formula; method; remark; highest occupied level relative to the bulk valence band maximum [eV]; lowest empty level relative to the bulk conduction band minimum [eV]
Σ51 (117)[1-10] symmetric tilt grain boundary in diamond-cubic Si; DFT-PBEsol; "from thin grains and few k-points, so it can be tenths of an eV off; may depend on the cell's size"; -0.21; 0.08